Computed values

Task: estimate the PBEsol on HSE06 geometries result for a defect pair of a boron-on-carbon substitution and a magnesium-on-silicon substitution (BC–MgSi) in 4H-silicon carbide (4H polytype, charge -2, spin 1/2, on the quasi-cubic site of C and the quasi-cubic site of Si, about C3v symmetry, nucleus: C with 4 Si at 1.86 to 1.92 Å, 2.95 Å from the atom with the most spin, mean of 3 alike).
Answer: A_iso(¹³C) 26.0 MHz, dipolar part of the ¹³C hyperfine interaction, (A∥ − A_iso)/2 3.92 MHz and site spin magnetisation (Voronoi-cell integration) 0.042 electrons